DFT results

An Os atom occupying a Zn lattice site in zincite (zinc oxide) (charge +1, spin 3/2, about Cs symmetry, nucleus: Zn with 4 O at 1.92 to 2.07 Å, 2.96 Å from the atom with the most spin, mean of 2 alike) was studied in PBEsol on HSE06 geometries (remark: the ground state is unsure), where its quadrupole coupling eQVzz/h of ⁶⁷Zn equals 27.3 MHz and its net spin on the atom (in its Voronoi cell) equals 0.010 electrons.